Calculated properties

Within LDA on r2SCAN+rVV10 geometries, a shorted capacitor of wurtzite Al0.67Sc0.33N (0001) on Al(111) and under Ru(0001) (8 cation planes thick, ordered alloy with zigzag chains of the rarer cation, fcc Al and hcp Ru strained to fit the film, abrupt single-domain model) (remark: not checked against measurements; an electrode reconstructed) is found to have a ΦBn(P↑) − ΦBn(P↓), averaged over both interfaces of 0.30 eV and an energy of the up-polarized state relative to the down-polarized state of -0.73 J m-2.